DFT results

Formula  Symmetry  System  Theory  Remark  Result
amorphous Ga-Zn oxide (Ga:Zn = 5:1)  -  O atom (of a hydroxyl; neighbours Ga at 1.89 Å (which has 4 O), Ga at 1.89 Å (4 O); H at 0.973 Å; 0.97 Å from the defect) at interstitial H (charge +1; as a hydroxyl; nearest metals Ga at 2.4 Å, Ga at 2.4 Å, Ga at 2.8 Å, Ga at 3.0 Å and Ga at 3.1 Å), 1 eV broadening, energy scale calibrated to ZnO's measured peak  LAK with a full core hole on r2SCAN geometries  such values missed their lab check; a learned potential made the glass  onset energy of the oxygen K-edge NEXAFS spectrum at the 0.25 Mb level 534.89 eV; centre of gravity of the oxygen K-edge X-ray absorption spectrum over 528–548 eV 539.51 eV; O K-edge absorption peak energy (single peak) 537.1 eV
Ga3AlP4  P-43m  interstitial Ru, an ordered alloy  HSE06  -  distance between Ru and its nearest neighbor Al in the +2 charge state 2.52 Å; distance between Ru and its nearest neighbor Al in the +1 charge state 2.49 Å; distance between Ru and its nearest neighbor Al in the 0 charge state 2.46 Å; distance between Ru and its nearest neighbor P in the -1 charge state 2.44 Å; distance between Ru and its nearest neighbor P in the -2 charge state 2.47 Å
α-cristobalite SiO2(101) with 4.9 single silanols per nm²  -  band of the bend of OH bonded to Si (mixed with the Si-O stretch of OH bonded to Si; motion of the slab's own bonds; the 3rd highest in wavenumber of 3 such; one mode per cell) at the reacting site after the step Ta-O-H* + HfCl4 → Ta-O-HfCl3* + HCl (earlier: TaCl5 binds at O-H and loses Cl as HCl, then H2O replaces the grafted group's Cl with OH, releasing HCl (four times)), 1.6 nm² cell  PBEsol  not checked against measurements; the product may have lower forms  infrared intensity per cell for polarization perpendicular to the surface 57 km/mol
near-interface oxygen vacancy in a-La2O3/a-SiO2  -  depth in a-La2O3 = 0.5 Å, relative to interface 1  HSE06  one site in one model; a nearby site is lower; a lower state of another sort isn't counted; a lower structure may be missing; this method missed its lab check  ε(+2/+1) − E_VBM, a-La2O3 1.19 eV